Simulation summary

Compound  Case  Method  Remark  net Bader charge of the adsorbate [e]  Δφ on adsorption [eV]  Highest harmonic vibrational frequency of the adsorbate [cm-1]
MoOCl4 adsorbed on Mo(110) already carrying 10.7 CO adsorbates per square nanometre  1.12 nm² cell  rev-vdW-DF2  a pose with a barely broken bond is lower; an adsorbed state may be short-lived; it may split as it lands  0.03  0.13  1017